According to optB88-vdW//rev-vdW-DF2, the reaction 2 Ni(Me-amd)2(g) + 11/2 [AlH(CH3)2]2(g) → Ni2Al3(s) + 2 Al(Me-amd)(CH3)2(g) + 6 Al(CH3)3(g) + 2 CH3NC(CH3)NCH2(g) + 13/2 H2(g) (Me-amd: N,N'-dimethylacetamidinate) (remark: this method missed its lab check, putting depositions too far uphill) has a ΔE<sub>el</sub> for the reaction of -1.16 eV, a Gibbs free energy of reaction at 200 °C and 1 bar partial pressure of each gas of -7.80 eV, a Gibbs free energy of reaction at 300 °C and 1 bar partial pressure of each gas of -9.04 eV and a Gibbs free energy of reaction at 400 °C and 1 bar partial pressure of each gas of -10.28 eV.
At the TASK level, an O vacancy near the interface of amorphous Al2O3 on monolayer WSe2 (4.8 Å into the amorphous Al2O3 from interface 1, at a site bonded to 3 Al) (remark: one site in one model; a metastable level in HSE06; the same calculation in HSE06 missed its lab check) shows a trap level E<sub>t</sub>(+1/0) measured from E<sub>V</sub> of the WSe<sub>2</sub> monolayer of 0.30 eV.
At the DFT-r2SCAN level, Y on the B site in zinc-blende boron phosphide [F-43m, no. 216] (charge state +2, Y relaxed off-center) (remark: rough, as its electronic state depends on the k-points; rough, as an atom is too loosely held to be harmonic; sensitive to a small gap between the defect's levels; its structure depends on the supercell's size) shows a minimum principal value of the onsite force-constant tensor Φ<sub>ii</sub> of the yttrium atom of 6.2 eV/Å², an on-site force constant of Y along the intermediate principal axis of 15.4 eV/Å² and an on-site force constant of Y along the stiffest direction of 27.9 eV/Å².
According to ωB97X-D3(BJ), the product complex of the gas-phase ligand exchange BHCl2 + BH3 → BH2Cl + BH2Cl (singlet) has a B–Cl separation for the bond created by the reaction of 1.77 Å and a Mayer bond order (MBO) of the B–Cl bond created during the reaction of 1.26.
At the RPBE//r2SCAN+rVV10 level, the removal of one surface atom as H2O(g) on initially bare rutile SnO2(110), after adsorbing 4.7 HBr per nm² (1.29 nm² cell) (remark: not checked against measurements; an upper bound; sensitive to the slab's thickness) shows an energy of removal at the most favourable site found, using surface ligands where any are needed of 0.73 eV.
According to DFT-PBEsol, the band of the Si-Ge stretch of GeH3 bonded to Si (mixed with the motion of the slab's own bonds; 2 modes per cell) at the reacting site after the step Ge2H6(g) → GeH3* + GeH3* (at an adatom and the nearest rest atom (bare Si and bare Si)) on clean Si(111)-2×2 with adatoms (1.5 nm² cell) (remark: not checked against measurements; the product may have lower forms; less sure, as it couples to atoms that were held) has an IR band intensity per simulation cell (electric field along the surface normal) of 3.8 km/mol.
According to r2SCAN on HSE06 geometries, Zn on B's site in BN [F-43m] (charge 0, spin 1/2, about C3v symmetry, nucleus: N with 3 B at 1.53 Å and 1 Zn at 1.86 Å, with the most spin) has a ¹⁴N nuclear quadrupole coupling constant of 1.04 MHz and a ∫(ρ↑ − ρ↓) dV over the atom's Voronoi cell of 0.306 electrons.
According to HSE06 on r2SCAN geometries, an O atom (bonded to 3 In and 1 Zn; 2.68 Å from the defect) at an O vacancy holding one H (charge -1; as H on metal; the missing O was bonded to 3 In; nearest metals In at 2.0 Å, In at 2.1 Å, In at 2.3 Å, In at 3.1 Å and In at 3.3 Å) in amorphous indium gallium zinc oxide with an atomic ratio of In:Ga:Zn = 4:1:1 (remark: such values missed their lab check; a learned potential made the glass; metals trap two of the electrons, and in HSE06 such forms are almost never as stable as charge +1; includes a lasting rearrangement of the glass) has a ¹⁷O QCC (C_Q) of -2.09 MHz.
According to DFT-HSE06, Sb on the Zn site in ordered ZnSe<sub>0.25</sub>S<sub>0.75</sub> [P-43m, no. 215] (alloy with an ordered atomic arrangement) has a minimum stable charge state of -1 e.
At the r2SCAN+rVV10//rev-vdW-DF2 level, Hf(N(CH3)2)(NH3)Cp adsorbed on Hf/N-terminated HfN(100) (remark: the same calculation in rev-vdW-DF2 missed its lab check) shows a formation energy (reference phases: Hf(s), CH<sub>4</sub>(g), NH<sub>3</sub>(g), H<sub>2</sub>(g)) of 4.85 eV.
According to DFT-PBEsol, the band of the torsion of OH bonded to Si (one mode per cell) at the reacting site before the step O-HfCl3* + iPrOH → O-HfCl2(OiPr)* + HCl (earlier: HfCl4 binds at O-H and loses Cl as HCl) on α-cristobalite SiO2(101) with 4.9 single silanols per nm² (1.6 nm² cell) (remark: not checked against measurements) has an IR band intensity per simulation cell (electric field along the surface normal) of 4.5 km/mol.
At the DFT-HSE06 level, a Zn-site vacancy next to Ag on the Zn site in zinc oxide (ZnO) (charge 0, spin 1/2, about Cs symmetry, nucleus: O with 4 Zn at 1.97 to 1.98 Å, 2.98 Å from the atom with the most spin, mean of 2 alike) shows a ¹⁷O isotropic hyperfine coupling constant of -4.02 MHz, a uniaxial hyperfine constant b of the oxygen-17 nucleus (A∥ = a + 2b) of -5.41 MHz, an electric quadrupole interaction constant eQV_zz/h of O-17 of -0.45 MHz, a η of 0.45, a ∫(ρ↑ − ρ↓) dV over the atom's Voronoi cell of 0.028 electrons and a s-orbital spin population in the atom's PAW sphere of 0.001 electrons.
At the HISS level, an N vacancy with added H near the interface of Si<sub>3</sub>N<sub>4</sub> on the polar faces of Al<sub>0.25</sub>Ga<sub>0.75</sub>N (interface 2, Al<sub>0.25</sub>Ga<sub>0.75</sub>N (000-1) (N face)/amorphous Si<sub>3</sub>N<sub>4</sub>, d = 1.4 Å into the Si<sub>3</sub>N<sub>4</sub>) (remark: one site in one model; one charge is only metastable; the passivant doesn't stay bonded at the defect; its depth differs with its charge; the same calculation in HSE06 missed its lab check) shows a thermodynamic charge transition level ε(+2/+1) referenced to the Al<sub>0.25</sub>Ga<sub>0.75</sub>N valence band maximum of 5.72 eV.
According to binary-encounter-Bethe (BEB) theory on G0W0 levels//ωB97X-D3(BJ), gaseous CoCl(OH) (name: chloro(hydroxo)cobalt) (remark: not checked against measurements) has a total EI cross section (100 eV) of 8.57 Å², a total EI cross section (200 eV) of 7.43 Å², a total EI cross section (500 eV) of 4.78 Å² and a total EI cross section (1000 eV) of 3.03 Å².
At the DFT-PBEsol level, rock-salt MgO with 8 Be for Mg in 16 formula units (one quasi-random cell, stress-free) (remark: not checked against measurements; the rock-salt cell is probably only metastable; the rock-salt cell is far from its ideal form) shows an energy ΔE relative to a phase-separated mixture of 0.5 MgO (B1) and 0.5 BeO (B4) of 355.4 meV per formula unit.
At the one-shot HSE06 on r2SCAN+rVV10 orbitals and geometries level, an isolated slab with 6 metal-atom layers built from bulk P42/nmc HfO<sub>2</sub> in the (110) orientation (indexed with a = 3.6 Å, b = 3.6 Å, c = 5.2 Å, coverage of 1 NH<sub>3</sub> per 26 Å² on each surface) (remark: not checked against measurements; it may have no barrier to the lower form; only metastable) shows a γ<sub>surf</sub> (mean of both faces, relative to the crystal and free NH3 at 0 K) of 1.21 J m⁻² and an energy measured from the monoclinic (P21/c) bulk and a reservoir of free NH<sub>3</sub> at 0 K of 483.9 meV per cation.
At the LAK on r2SCAN geometries level, a Ga atom (with a share of the trapped electrons; neighbours O at 1.83, 1.89 and 1.95 Å; nearest metal Ga at 2.52 Å; 1.42 Å from the defect) at an O vacancy (charge 0; the missing O was bonded to 3 Ga; nearest metals Ga at 1.4 Å, Ga at 1.8 Å, Ga at 2.2 Å, Ga at 2.8 Å and Ga at 3.0 Å) in amorphous Ga<sub>2</sub>O<sub>3</sub> (a-Ga<sub>2</sub>O<sub>3</sub>) (remark: such values missed their lab check; a learned potential made the glass) shows a ⁷¹Ga C_Q of 19.9 MHz and a quadrupole asymmetry parameter η of 0.67.
At the PBEsol on rescaled r2SCAN geometries level, a free-standing 1.23 nm thick (001) film of PdSi [Pnma] (16 atomic layers, both faces Si-terminated and cut 0.73 Å above the next Pd layer, 300 K, current along [010]) (remark: not checked against measurements) shows a Sharvin conductance per unit width of 8.87 G₀/nm, a specific ballistic conductance G<sub>b</sub>/A of 0.563 ×10¹⁵ S/m², a ballistic G/A as a fraction of the bulk value of 1.13 and a conductivity normalised by its bulk value at the same constant τ of 0.752.
According to TASK on r2SCAN geometries, Y-doped β-Ga<sub>2</sub>O<sub>3</sub> (C2/m, 1.67% of Ga sites substituted, 6.3×10²⁰ cm⁻³) (neutral dopants periodically arranged on sites with 6-fold oxygen coordination, undoped lattice constants from r2SCAN, SOC omitted) (remark: not checked against measurements) has a number of itinerant carriers in the host bands per dopant of 0.00.
At the optB88-vdW on rev-vdW-DF2 geometries level, an ordered monolayer of the phosphonic acid C12H27O3P (R-PO(OH)2 → RPO3H* + H*, R = dodecyl, H* on a surface anion) on pristine MgO(100) (3.25 molecules/nm², 2 per cell) (remark: not checked against measurements) shows a reaction energy per molecule relative to the uncoated surface and gas-phase molecules (negative = favorable) of -3.63 eV.
According to DLPNO-CCSD(T)/CBS//B3LYP-D4 plus ωB97M-V/SMD solvation, acid hydrolysis of the Si–H bond in SiF<sub>3</sub>-H by aqueous H<sub>3</sub>O⁺ (plus 3 explicit H2O, etchant conc. 1 M, proceeding associatively) (remark: this method missed its lab check; probably too high, as the hydronium must stay beside the bond) has a ΔG of the reactant complex vs. separated reactants (25 °C) of 37.2 kJ mol⁻¹, a Gibbs energy of the first transition state relative to the separated reactants (2 Si-O bonds form and H transfer, 25 °C) of 100.6 kJ/mol, a ΔG(INT) vs. separated reactants (adduct, 25 °C) of 72.4 kJ mol⁻¹, a ΔG(TS2, Si–H cleavage + H transfer) vs. separated reactants at 25 °C of 117.0 kJ mol⁻¹ and a free energy of the product complex with respect to the isolated reactants at 25 °C of -39.7 kJ mol⁻¹.
According to HSE06 ΔSCF on r2SCAN geometries, an O atom (of a hydroxyl; neighbours Zn at 2.06 Å (which has 4 O), Zn at 2.14 Å (5 O), Zn at 2.15 Å (4 O); H at 0.976 Å; 0.98 Å from the defect) at interstitial H (charge -1; as a hydroxyl; nearest metals Zn at 2.4 Å, Zn at 2.5 Å, Zn at 2.7 Å, Zn at 2.8 Å and In at 2.8 Å) in amorphous In-Zn oxide (In:Zn = 1:5) (remark: a learned potential made the glass; it may ionize in a larger cell; metals trap two of the electrons, and in HSE06 such forms are almost never as stable as charge +1; includes a lasting rearrangement of the glass; without the cell's charged background, about 0.2 eV higher per unit of positive charge) has an O 1s core-level shift (CLS) from the mean O binding energy in the pristine film of 1.41 eV.
At the DFT-r2SCAN level, an In atom (with a share of the trapped electrons; neighbours O at 2.09, 2.14 and 2.19 Å; nearest metal Ga at 3.04 Å; 4.76 Å from the defect) at an O vacancy holding one H (charge -1; as H on metal; the missing O was bonded to 1 In and 2 Zn; nearest metals Zn at 1.8 Å, Zn at 2.0 Å, In at 2.1 Å, In at 3.3 Å and Ga at 3.4 Å) in amorphous indium gallium zinc oxide with an atomic ratio of In:Ga:Zn = 3:1:2 (remark: a learned potential made the glass; it may ionize in a larger cell; metals trap two of the electrons, and in HSE06 such forms are almost never as stable as charge +1) shows a s-electron gain inside the atomic sphere vs. the same atom with no defect of 0.17.
At the PBEsol on r2SCAN+rVV10 geometries level, a free-standing (001) film of 6 cation layers cut from polar orthorhombic (Pca21) ZrO2 (polar axis c, 1×2 cell, with 2 × (OH⁻ added on the positive face and H⁺ added on the negative face), doped with 1 Ce for Zr per 53 Å² cell, dopants in the outermost cation layer at the polarization's positive face) (remark: not checked against measurements) shows a solution energy per cerium atom from fluorite CeO<sub>2</sub>, releasing monoclinic ZrO<sub>2</sub> of -0.137 eV per Ce.
According to HSE06 on r2SCAN geometries, an In atom (neighbours O at 2.15, 2.18, 2.20 and 2.33 Å; H at 1.74 Å; nearest metal Zn at 3.33 Å; 1.74 Å from the defect) at interstitial H (charge -1; as H on metal; nearest metals In at 1.7 Å, Zn at 2.2 Å, Ga at 3.0 Å, In at 3.1 Å and In at 3.5 Å) in amorphous indium gallium zinc oxide with an atomic ratio of In:Ga:Zn = 10:1:1 (remark: such values missed their lab check, which had only other elements; a learned potential made the glass; usually not the lowest form at this charge; includes a lasting rearrangement of the glass) has a C_Q(¹¹⁵In) of -324 MHz and a quadrupole asymmetry parameter η of 0.36.
At the PBEsol on r2SCAN+rVV10 geometries level, an isolated slab with 8 metal-atom layers built from bulk P42/nmc Hf<sub>0.5</sub>Zr<sub>0.5</sub>O<sub>2</sub> in the (100) orientation (Miller indices referred to a 3.6 × 3.6 × 5.2 Å cell, alternating Hf and Zr planes, 1 O replaced by NH per 37 Å² cell on each surface) (remark: not checked against measurements; the bare film is only metastable; it may have no barrier to the lower form; only metastable) shows an E<sub>sub</sub> per O replaced by NH (referenced to the clean slab, NH<sub>3</sub> consumed, H<sub>2</sub>O formed, negative if favored) of 0.721 eV.
According to HSE06-D3(BJ)//r2SCAN+rVV10, the reaction O-InMe2* + N2O → O-InMe(OMe)* + N2 (oxidant's insertion; following O-H* + InMe3 → O-InMe2* + CH4; the grafted In is bonded to one O and one OH of the surface) on hydroxylated bixbyite In<sub>2</sub>O<sub>3</sub>(111) at a bridging-OH density of 3.4 nm⁻² (lateral cell size 1.78 nm²) has a computed gap between the highest occupied and lowest unoccupied levels of the unreacted thin slab (surface states included) of 2.62 eV, a pre-reaction HOMO level of the slab relative to E<sub>vac</sub> of -6.62 eV, a vacuum-referenced LUMO level of the slab prior to the reaction of -3.99 eV, a computed transition-state bandgap of the thin slab with surface states included of 2.48 eV, a computed E<sub>gap</sub> (thin slab, incl. surface states, after reaction, any gas product removed) of 2.67 eV and an energy of the slab's highest occupied state with respect to vacuum after reaction and desorption of any gaseous byproduct of -6.64 eV.
At the PBE0-D3(BJ)/SMD//B3LYP-D4 level, the aqueous cleavage of the Si-Si bond of SiH2F-SiH3 (a cluster model of silicon) by water (helped by H3PO4) (3 further explicit waters, etchant at 1 mol/L, associative path) (remark: this method missed its lab check; the vibrations don't confirm a saddle) shows a ΔG‡ at 25 °C (maximum rise in G from the reactants or any prior minimum) of 101.7 kJ mol⁻¹ and a log10 of the Eyring rate constant per bond (s⁻¹) at 25 °C and 1 M etchant of -5.0.
At the DFT-r2SCAN level, V_OH defect (one H inside an O vacancy) in a-In-Al-Zn-O with In:Al:Zn = 3:1:2 (remark: a learned potential made the glass; not checked against measurements) shows a standard deviation over vacancy sites of the energy change per H on trapping H from H<sub>2</sub> gas, charge 0 for the empty and +1 for the filled vacancy, Fermi level at the conduction band minimum (CBM) of 0.62 eV and a standard deviation over vacancy sites of the energy change per H on trapping H from H<sub>2</sub> gas, charge +2 for the empty and +1 for the filled vacancy, Fermi level at the conduction band minimum (CBM) of 0.44 eV.
According to DFT-r2SCAN, Nb_Ru in a-Ru<sub>72</sub>B<sub>28</sub> (mean value over the sites sampled) (remark: a learned potential made the glass) has a Nb Bader charge of 1.38 e, a QTAIM atomic volume of Nb of 11.6 Å^3, a Nb magnetic moment of 0 μB and a nearest-neighbour distance from Nb of 2.38 Å.
According to PBEsol on HSE06 geometries, Ge on the Y site next to F on the O site in cubic yttria [Ia-3, no. 206] (charge -1, spin 1/2, on the Y site with 6 O at a mean 2.28 Å, about C1 symmetry, nucleus: F with 3 Y at 2.20 to 2.38 Å, part of the defect, 2.93 Å from the atom with the most spin) has a ∫(ρ↑ − ρ↓) dV over the atom's Voronoi cell of 0.007 electrons.
At the DFT-r2SCAN level, an O atom (bonded to 1 In and 2 Zn; to 2 In and 2 Zn without the defect; 2.80 Å from the defect) at an O vacancy with one H 2.7 Å away (charge -1; as H on metal; the missing O was bonded to 1 In, 1 Ga and 1 Zn; the metals nearest to the vacant site are Zn at 1.8 Å, In at 1.8 Å, In at 2.8 Å, In at 2.9 Å and Ga at 3.1 Å) in amorphous indium gallium zinc oxide with an atomic ratio of In:Ga:Zn = 4:2:3 (remark: not checked against measurements; a learned potential made the glass; metals trap two of the electrons, and in HSE06 such forms are almost never as stable as charge +1; without the cell's charged background, about 0.2 eV higher per unit of positive charge; with the core hole its sign may differ) shows an initial-state O 1s binding energy relative to the average for oxygen in the defect-free film of -0.37 eV and an O 1s binding energy shift without final-state effects, relative to the same atom in the absence of the defect of -0.09 eV.